Simulation summary

Compound  System  Theory  Remark  Anion vertical electron detachment energy (VEDE) [eV]
gaseous MoO(OH)2  name: dihydroxooxomolybdenum  ωB97M-V//ωB97X-D3(BJ)  not checked against measurements  1.52